r2SCAN on HSE06 geometries predicts that a F interstitial defect paired with a H interstitial defect in indium gallium zinc oxide (No. 10) (Ga and Zn ordered in rows, charge +1, spin 1/2, about C1 symmetry, nucleus: Zn with 4 O at 1.96 to 2.02 Å, 2.02 Å from the atom with the most spin) (remark: a lower, rearranged state exists; the isotropic part lacks core polarization) has an isotropic ⁶⁷Zn hyperfine coupling a of -13.7 MHz and an axial ⁶⁷Zn hyperfine coupling b (A∥ = a + 2b) of -1.56 MHz. DFT-HSE06 predicts that an O self-interstitial in zinc monoxide (charge +1, spin 1/2, about C1 symmetry, nucleus: Zn with 4 O at 1.92 to 2.10 Å, 2.1 Å from the atom with the most spin) (remark: the isotropic part lacks core polarization) has an isotropic ⁶⁷Zn hyperfine coupling a of -10.6 MHz and an axial ⁶⁷Zn hyperfine coupling b (A∥ = a + 2b) of 2.69 MHz. DFT-HSE06 predicts that Zn on a lattice site paired with Zn on a lattice site in elemental silicon (charge -1, spin 1/2, about C2h symmetry, nucleus: Zn with 3 Si at 2.33 to 2.38 Å and 1 Zn at 2.87 Å, part of the defect, 2.38 Å from the atom with the most spin, mean of 2 alike) (remark: probably depends on the cell's size; the isotropic part lacks core polarization) has an isotropic ⁶⁷Zn hyperfine coupling a of -15.4 MHz and an axial ⁶⁷Zn hyperfine coupling b (A∥ = a + 2b) of 6.07 MHz. DD-PBE0 on HSE06 geometries predicts that a Zn-for-In substitution in c-diindium trioxide (charge 0, spin 1/2, on the In site with 6 O at a mean 2.19 Å, about C2 symmetry, nucleus: Zn with 6 O at 2.10 to 2.20 Å, part of the defect, 2.1 Å from the atom with the most spin) (remark: a lower, rearranged state exists; the isotropic part lacks core polarization) has an isotropic ⁶⁷Zn hyperfine coupling a of -44.0 MHz and an axial ⁶⁷Zn hyperfine coupling b (A∥ = a + 2b) of -2.92 MHz.